PBEsol + Kubo-Greenwood run on Co2Si in Pnma, randomly placed Co atoms on Si sites, 3.1 per 100 lattice sites, or 9% of the Si sites, begun with parallel moments, atoms at rest, averaged over directions, two spin channels in parallel (remark: may be somewhat high, as the method gives the perfect crystal a resistivity too; spin mixing could raise it; unreliable and perhaps mostly an artifact, as the method gives even the perfect crystal a sizable resistivity; the host has few or slow carriers, so it may be off severalfold; functionals differ widely on it; any ferromagnetism of this host is weak, and may not be real) finished: residual resistivity = 96.6 μΩ cm, residual resistivity per defect concentration = 31 μΩ cm per % of sites
PBEsol (partly with r²SCAN force constants) + T-matrix and Boltzmann transport run on monoclinic ZrO₂ in P2₁/c, substitutional As on the O site (AsO), mean over crystal directions, 1×10²⁰ cm⁻³ defects of net charge +5, arsenic displaced on relaxation to a quasi-interstitial position by the empty threefold oxygen site, scattering by free electrons and holes omitted (remark: the same calculation in r2SCAN missed its lab check on dopants that give free carriers; the defect's scattering is probably a little low; the host's anharmonic force constants fit less well than usual) finished: reduction of the lattice thermal conductivity at 300 K = 35 %, added thermal resistivity at 300 K = 51 m K/kW